When the (010) surface plane of ScTi2N3 [Immm, #71] (6.4 Å slab) is calculated with r²SCAN, the mean distance to the nearest neighbour is 2.097 Å, the distance between the film's outermost nuclei is 4.426 Å and the shortest distance between two atoms is 2.006 Å.

We ran GGA-PBEsol on a (110)-oriented film of Sc2PdCu2 (thickness: approx. 12 Å, indexing: ordered cell, substitution: Ni for outermost Cu) and found that its density of states within about 0.2 eV of the Fermi level is 0.548 states/eV per atom.

When a (100)-oriented film of KLiS (thickness ≈ 13 Å, Cs substituted for the outermost K) is calculated with r²SCAN, the ionization potential is 3.47 eV.

We ran GGA-PBEsol on a Rh_{Ru} center in RuO2 [Pa-3, #205] (sublattice concentration 1/8) and found that its substitution energy is 0.39 eV.

We ran GGA-PBEsol on Ca2Rh4AlSi3 [C222, #21] (remark: doubtful: it relaxed to a cell whose proportions differ from the given one's by over 8%) and found that its density of states within about 0.4 eV of the Fermi level is 0.448 states/eV per atom.

When the (001) surface of YGaF6 [Fm-3m] (8.1 Å film) is calculated with r²SCAN, the ionization potential is 9.40 eV.

We ran HSE on the (11-20) surface of RbLiSnF6 [P312] (8.1 Å film) and found that its ionization potential is 8.23 eV.

We ran vdW-DF2 on Zn6S5Se [Cm, #8] and found that its theoretical widest gap near the Fermi level is 1.372 eV and its theoretical gap between filled and empty levels is 1.372 eV.

We ran r²SCAN on Rh2In2Sn [P4/mbm, #127] and found that its formation energy is -0.36 eV per atom.

When ZrSnSiGeO8 [I-4m2, #119] is calculated with r²SCAN, the mean electron effective mass is 0.43 electron masses.

When the (11-20) surface of Ru2Co2NiAl5 [R-3m] (6.1 Å film) is calculated with GGA-PBEsol, the work function is 4.86 eV.

We ran GGA-PBEsol on Mg4ZnCd5Se8Te2 [Cm, #8] and found that its formation energy is -0.73 eV per atom.

When Mn3FeAl2B4 [Cm, #8] is calculated with MVS, the density of states within about 0.4 eV of the Fermi level is 0.608 states/eV per atom, the spin polarisation near the Fermi level is -16.93 % and the largest spin moment on one atom is 2.317 μB.

We ran HSE12 on the (001) surface plane of Ag2SO3 [P21/c, #14] (4.7 Å slab) and found that its ionization potential is 6.78 eV.

We ran HSE on Sn2NiF6 [P-3, #147] and found that its largest spin moment on one atom is 1.803 μB.

We ran MGGAC on the (100) surface of SrScSb [P4/nmm] (4.5 Å film) (remark: doubtful: the gap is so narrow that the bands may be crossed or inverted) and found that its theoretical smallest direct gap is 0.132 eV.

We ran PET-OMat-S (machine-learned potential) on Mn2Fe5Co [I4mm, #107] (remark: without LO-TO splitting) and found that its highest zone-center phonon frequency is 292 cm⁻¹.

We ran PET-OMat-S (machine-learned potential) on Ca substituting for Sr in Sr2Rh3Sn [R-3m] (1 in 8) and found that its substitution energy is -0.33 eV.

When a Vac_{Zr}^0 center (next to 6 Bi, 1 Hf and 3 Zr) in ordered Hf0.25Zr0.75Bi [Pmmn, #59] (32-atom supercell, elemental reference states) is calculated with PET-MAD-S 1.6 (machine-learned potential), the formation energy is 2.16 eV.

We ran PBEsol+DMFT on TiMn2Al [Fm-3m, #225] and found that its largest lasting moment of a d shell in the paramagnet is 1.418 μB, its largest instantaneous moment of a d shell is 2.352 μB and its mass enhancement of the quasiparticles is 2.869.

We ran GGA-PBEsol on a Vac_{Ag}^0 center (site 4 of 6) in Ag15In4Sb [P4/mmm, #123] (40-atom simulation cell) and found that its density of states within about 0.4 eV of the Fermi level is 0.306 states/eV per atom.

When the (110) surface of BaAg3Sb2 [C2/m] (4.4 Å film) is calculated with r²SCAN, the ionization potential is 3.25 eV.

When Mn2FePd3Ni3 [R32, #155] is calculated with r²SCAN (remark: not the ground state), the volume is 13.1 Å³ per atom.

We ran PET-MAD-S 1.6+D3(BJ) (machine-learned potential) on Ge substituting for Sb (site 3 of 3) in Sb2Se [P-3m1] (1 in 24) and found that its substitution energy is 0.33 eV.

When LaCu2SnSb [Cmme] is calculated with r²SCAN, the density of states within about 0.4 eV of the Fermi level is 0.194 states/eV per atom.

We ran GGA-PBEsol on ordered Zr0.25Ti0.75N [I4/mmm, #139] and found that its volume is 10.0 Å³ per atom.

We ran r²SCAN on a Vac_{In}^0 center (site 2 of 3) in In3GaAlSb5 [Imm2, #44] (30-atom supercell, elemental reference states) and found that its formation energy is 2.83 eV.

When the (010) surface plane of Rb2NaMnO4 [P21/m, #11] (8.9 Å slab) is calculated with HSEsol, the net magnetic moment is 0.25 μB per atom.

We ran GGA-PBEsol on the (010) surface plane of Cd2Hg3STe4 [Cm, #8] (4.5 Å slab) and found that its electron affinity is 3.69 eV.

We ran PET-OMAD-S (machine-learned potential) on NbVW2Si2C6 [Cm] and found that its bulk modulus is 217 GPa.

We ran WC on CdZn5Te6 [Cm, #8] and found that its theoretical widest gap near the Fermi level is 0.925 eV and its theoretical gap between filled and empty levels is 0.925 eV.

We ran r²SCAN on a Pb_{Ge} center in stannite Cu2CdGeSe4 [I-42m, #121] (sublattice concentration 1/8) and found that its substitution energy is 0.42 eV.